r²SCAN shifted to the HSE06 gap gives triclinic Pb3Yb4O12 (space group P-1, triclinic) a n(589 nm) at 23° from c of 2.24, an index of refraction at 589 nm along a principal axis tilted 27° from a of 2.30 and an index of refraction at 589 nm along a principal axis tilted 30° from b of 2.30.
r²SCAN gives the 119Sn Mössbauer effect in orthorhombic Pd4SnSb (space group Pnma, orthorhombic) a Sn Mössbauer shift δ (w.r.t. CaSnO3 or SnO2) of 1.69 mm/s, a Sn Mössbauer ΔE_Q of -1.43 mm/s, a V_zz(Sn) of 17.0 ×10²¹ V/m² and an asymmetry parameter of the electric field gradient at Sn of 0.33.
HSE06 gives cubic LaH3 (space group Fm-3m, cubic) a computed E_g (direct) of 0.43 eV, a computed band gap with SOC of 0.21 eV and a computed direct gap E_g,dir with spin-orbit coupling included of 0.40 eV. Experimentally, LaH3 (Fm-3m) has an optical gap of 1.87 eV.
r²SCAN gives cubic TiWMnFe (space group F-43m, cubic) a plasma frequency ω_p of 3.62 eV, a root-mean-square Fermi velocity of 3.40 ×10⁵ m/s and a ρ_0λ product of 13.5 ×10⁻¹⁶ Ω m².